Computed values

formula & space group & case & method & remark & result \\
\hline
tetragonal spinel V$_2$MnO$_4$ & I4$_1$/amd, no. 141 & Pb-for-vanadium substitution (Pb$_{\mathrm{V}}$), 1 in 8 & r2SCAN & not the ground state & spin polarisation near the Fermi level 99.94 %; net spin moment of the cell 33 μB; largest spin moment on one atom 4.190 μB \\
hexagonal Y$_2$MnGa$_3$ & P6$_3$/mmc & (10$\bar{1}$0) surface, film thickness 4.8 Å & PBEsol & - & spin polarisation near the Fermi level 2.06 %; largest spin moment on one atom 3.233 μB \\
CoPd3 & P4/mmm & (110) surface, 3.8 Å film & HSE12s & doubtful & spin polarisation near the Fermi level -31.61 % \\
CuErGe & P6$_3$mc, no. 186 & - & PBEsol & - & spin polarisation near the Fermi level -89.48 %; largest spin moment on one atom 2.617 μB \\
Ni$_3$Pd$_3$CoMn & P4mm, no. 99 & Li-for-Ni substitution (Li$_{\mathrm{Ni}}$) (next to 2 Co, 2 Mn, 6 Ni and 2 Pd), 1 in 12 & r2SCAN & - & spin polarisation near the Fermi level -54.55 %; net spin moment of the cell 34.92 μB; largest spin moment on one atom 3.904 μB \\
iron sesquioxide (Fe$_2$O$_3$) & R$\bar{3}$c, no. 167 & Ge-for-Fe substitution (Ge$_{\mathrm{Fe}}$), 1 in 16 & r2SCAN & doubtful & spin polarisation near the Fermi level -95.07 %; net spin moment of the cell 70 μB; largest spin moment on one atom 4.029 μB \\
AgFr$_2$F$_6$ & Fm$\bar{3}$m, no. 225 & neutral Cu at an interstitial site (Cu$_{\mathrm{i}}$), 36-atom cell & PBEsol & - & spin polarisation near the Fermi level 72.00 %; largest spin moment on one atom 1.019 μB \\
NiCo$_5$NbTa & P4/mmm, no. 123 & neutral antisite Nb on the Co sublattice (Nb$_{\mathrm{Co}}$) (next to 6 Co, 2 Nb, 2 Ni and 2 Ta), 32-atom cell & r2SCAN & - & spin polarisation near the Fermi level -27.53 %; largest spin moment on one atom 1.122 μB \\
La6AlCrO2 & Fm-3m & - & r2SCAN & - & spin polarisation near the Fermi level -1.65 %; shear modulus (Hill average) 33.31 GPa; transverse speed of sound in a polycrystal 2.343 km/s; elastic Debye temperature 262.9 K \\
LaPd2F8 & C2/m & Ni substituting for Pd, 1 in 6 & r2SCAN+rVV10 & doubtful & spin polarisation near the Fermi level -18.85 %; net spin moment of the cell 1.678 μB \\
Zn$_6$W & Fm$\bar{3}$m, no. 225 & Cr-for-W substitution (Cr$_{\mathrm{W}}$), 1 in 4 & PBEsol & - & spin polarisation near the Fermi level -37.99 %; largest spin moment on one atom 1.782 μB \\
Cu$_4$Ag$_4$PO$_5$ & C2, no. 5 & close pair & HSE06 & - & spin polarisation near the Fermi level -26.21 %; largest spin moment on one atom 0.720 μB \\